Calculated properties

Crystal, Case, Method, Remark, Result
"amorphous HfO2 with 6.7 OH per nm², then modified (OH replaced by F: 0.8 per nm²)", "recoil ejection of F from the surface, kick along the outward normal to the F atom, which has 1 F-Hf bond to the surface and is outermost, 1.19 nm² cell at 0 K, one trajectory after a recoil of 8.367 eV", r²SCAN molecular dynamics, the fragment may still share charge with the slab where its flight was stopped; a learned potential made the glass, "peak magnitude of the restoring force acting on the F recoil 2.81 eV/Å; displacement of F along the outward surface normal at the maximum restoring force 0.54 Å; off-normal flight angle at the point of F escape 10 deg; E_kin,∥(F) on clearing the surface 0.09 eV; slab KE as F clears the surface 0.16 eV; largest slab-atom displacement at the moment the ejected F comes clear 0.61 Å"
isolated neutral Mg–Hf atom pair, "classical trajectories on the repulsive branch of the lowest potential curve found, at the stated c.m. energy", scalar-relativistic MP2, "not checked against measurements; less sure, as one determinant describes the pair poorly", transport cross section at 100 eV 3.81 Å²; transport cross section at 300 eV 2.20 Å²; transport cross section at 1000 eV 1.12 Å²; transport cross section at 3000 eV 0.565 Å²